Crystal, Space group, Case, Functional, avg. transverse strain εT [%]
ScInAlN3, "P3m1, #156", +1% uniaxial deformation along [0001], PBEsol, -0.178